Simulation summary

Calculations on 1T-TiSe2 [P-3m1] (-3.6% biaxial strain in the (0001) plane) with DFT (LDA) yield a D(E) averaged from about 0.2 eV below to about 0.2 eV above E_F of 0.351 states/eV per atom, a mean magnitude of the group velocity on the Fermi surface of 5.189 10⁵ m/s, an E_strain of 26.56 meV/atom and an average in-plane stress (σ_xx + σ_yy)/2 (tensile > 0) of -5.947 GPa.